GGA-PBEsol run on TiVGe2 (titanium vanadium germanide) [Pmmm, No. 47], at p = 6 GPa finished: lattice constant a = 3.459 Å, lattice constant b = 3.720 Å, lattice constant c = 4.412 Å, density = 7.137 g/cm³, mean distance to the nearest neighbour = 2.540 Å, shortest distance from Ge to its first shell of neighbours = 2.540 Å
r²SCAN run on Ag2AlInTe4 (silver aluminum indium telluride) [I-4, No. 82] finished: lattice constant a = 6.442 Å, lattice constant c = 12.47 Å, density = 5.571 g/cm³, mean distance to the nearest neighbour = 2.699 Å, shortest distance from Al to its first shell of neighbours = 2.637 Å, longest distance from Al to its first shell of neighbours = 2.637 Å
GGA-PBEsol run on Cs2PbS3 (cesium lead sulfide) [Cmcm, No. 63] finished: lattice constant a = 12.77 Å, lattice constant b = 9.146 Å, lattice constant c = 7.092 Å, density = 4.564 g/cm³, mean distance to the nearest neighbour = 2.842 Å
GGA-PBEsol run on LiCuO2 (lithium copper oxide) [C2/m, No. 12] finished: lattice constant a = 5.734 Å, lattice constant b = 2.706 Å, lattice constant c = 5.505 Å, density = 4.573 g/cm³, mean distance to the nearest neighbour = 1.899 Å, β of the conventional cell = 119.4 °
r²SCAN run on aluminum monoselenide, ultrathin sheet finished: lattice constant a = 3.764 Å, lattice constant b = 9.980 Å, mean distance to the nearest neighbour = 2.452 Å, height between the outermost atoms = 3.180 Å
GGA-PBEsol run on magnesium bromide, ultrathin sheet finished: lattice constant a = 3.815 Å, mean distance to the nearest neighbour = 2.668 Å, height between the outermost atoms = 3.011 Å
rev-vdW-DF2 run on B6N5P [Cm, No. 8] finished: lattice constant a = 13.14 Å, lattice constant b = 2.575 Å, lattice constant c = 8.395 Å, density = 2.119 g/cm³, mean distance to the nearest neighbour = 1.483 Å, β of the conventional cell = 113.8 °
GGA-PBE run on Rh-Cu-Al compound RhCu2Al6 [C2/m, No. 12] finished: lattice constant a = 8.179 Å, lattice constant b = 5.942 Å, lattice constant c = 6.598 Å, density = 4.355 g/cm³, mean distance to the nearest neighbour = 2.508 Å, β of the conventional cell = 111.2 °